First-principles data

| Compound | Space group | System | Method | Result |
|---|---|---|---|---|
| Mo3Mg | Pm-3n | - | r2SCAN meta-GGA | density of states within about 0.4 eV of the Fermi level 0.788 states/eV per atom |
| CdCsMgRbSb2 | Pmm2 | superlattice with a 1 + 1 repeat | PET-OMAD-S (machine-learned potential) | formation energy -0.50 eV/atom |
| Fe2Ni5Pd5 | Pmma | superlattice with a 2 + 2 repeat | DFT (PBEsol) | density of states within about 0.4 eV of the Fermi level 1.010 states/eV per atom; spin polarisation near the Fermi level -52.05 %; largest spin moment on one atom 3.096 μB |
| Zr2FeZn | P4/mmm | - | MS1 | reflectance at 589 nm 48.55 %; refractive index at 589 nm 3.443; extinction coefficient at 589 nm 2.651; refractive index at 193 nm 1.166; extinction coefficient at 193 nm 2.231 |